DFT results

4H-SiC, +2.4% [11-20] uniaxial strain | HSE | calculated band gap: 2.94 eV [observed: unstrained SiC (4H, P63mc): band gap = 3.2 eV (298 K)]